1. wurtzite AlN co-doped with Mg (8.33% of cation sites) and Zr (8.33% of cation sites), (0001) film, ε$_{xx}$ = ε$_{yy}$ = +3%, single SQS cell (Al$_{40}$Mg$_4$Zr$_4$N$_{48}$): r²SCAN (remark: the same calculation in r2SCAN+rVV10 missed its lab check) kt² 23.1 %
2. a-SiBCN containing 8 at.% H (Si$_{28}$B$_{24}$N$_{54}$C$_8$H$_{10}$ cell), reaction B-C + H2 → B-H + H-C of one molecule with one B-C bond, at one 1.72 Å B–C bond selected for a low transition-state energy, attacked B coordinated by 1 N and 2 C, leaving C by 4 B at 87°, 109° and 119° to that bond: transition-state theory on r2SCAN+rVV10 (remark: not checked against measurements; the glass is a bond-switching model; other bonds change too; no tunnelling or back reaction) decadic logarithm of the kinetic prefactor in s⁻¹ with the zero-point vibrational term at 25 °C 8.6, decadic logarithm of the kinetic prefactor in s⁻¹ with the zero-point vibrational term at 400 °C 9.1, decadic logarithm of the kinetic prefactor in s⁻¹ with the zero-point vibrational term at 900 °C 9.0
3. a free-standing (101) film of 2 cation layers cut from anatase (I41/amd) TiO2, bare: HSE06 on r2SCAN+rVV10 geometries (remark: not checked against measurements; the k-mesh can miss a band edge) χ (bulk CBM, two-surface average) 4.57 eV
4. reaction Ni(tmeda)Cl2* → Ni(CH3N(CH2)CH2CH2N(CH3)CH3)Cl2* + H* on Ni/Si-terminated NiSi(111) precovered with 2.6 Si per nm², 1.54 nm² cell, tmeda: tetramethylethylenediamine: harmonic transition-state theory on rev-vdW-DF2 (remark: this method missed its lab check on clean surfaces' barriers; may be too fast, as any rise to the separated fragments isn't counted) log10 of the fraction of gas-phase collisions with the surface that lead to reaction at 300 °C -2.9
5. reaction Ni(tmeda)Cl2* → Ni(CH3N(CH3)CH2CHN(CH3)CH3)Cl2* + H* on Al/Ni-terminated NiAl(110) precovered with 6.1 Cl per nm², 1.64 nm² cell, tmeda: tetramethylethylenediamine: harmonic transition-state theory on rev-vdW-DF2 (remark: this method missed its lab check on clean surfaces' barriers; the layer rearranges into a higher form than its reference, and a lower one may exist; the search may have missed a lower arrangement of the layer; may be too fast, as any rise to the separated fragments isn't counted) log₁₀ of the forward rate constant k$_f$ (s⁻¹) at 200 °C -9.0, log₁₀ of the forward rate constant k$_f$ (s⁻¹) at 300 °C -5.2, log₁₀ of the forward rate constant k$_f$ (s⁻¹) at 400 °C -2.4, log10 of the probability of reaction per impinging gas molecule at 300 °C, provided the layer does not block it -7.2
6. Ir(CH3C(O)CHC(CH2)O)(CO)2 adsorbed on Si-terminated IrSi(011) (axes b < a < c): rev-vdW-DF2 (remark: a bond is so stretched that an adsorbate may be little more than its pieces) nearest-neighbour Ir_ads–Si_surf distance 2.26 Å, shortest Ir_ads–Ir_surf distance 2.76 Å, nearest-neighbour C_ads–Ir_surf distance 2.23 Å, nearest-neighbour O_ads–Si_surf distance 1.74 Å, largest C-C bond length inside the adsorbate 1.49 Å, maximum C–O bond distance in the adsorbate 1.35 Å
7. adsorbed Al(CH$_2$CHCH$_2$)(CH$_3$)$_2$ on Al/Co-terminated CoAl(110): RPBE//rev-vdW-DF2 (remark: the same calculation in rev-vdW-DF2 missed its lab check on binding energies; a bond is so stretched that an adsorbate may be little more than its pieces; some starts fell apart, so it may be short-lived) harmonic Gibbs free energy of adsorption at 10 Pa and 200 °C 0.14 eV, harmonic Gibbs free energy of adsorption at 10 Pa and 300 °C 0.43 eV, harmonic Gibbs free energy of adsorption at 10 Pa and 400 °C 0.71 eV
8. amorphous InGaZnO_x (In/Ga/Zn molar ratio 2/2/1), O atom (bonded to 4 In; 3.00 Å from the defect) at interstitial H (charge -1; as H on metal; nearest metals Ga at 1.6 Å, In at 2.7 Å, Zn at 2.8 Å, In at 3.1 Å and Ga at 3.5 Å): LAK on r2SCAN geometries (remark: such values missed their lab check; a learned potential made the glass; usually not the lowest form at this charge; includes a lasting rearrangement of the glass) ¹⁷O QCC (C_Q) -2.03 MHz